First-principles data

La2O2(SO4) (C2/c) by DFT-r2SCAN -> cell volume per atom 13.8 A^3/atom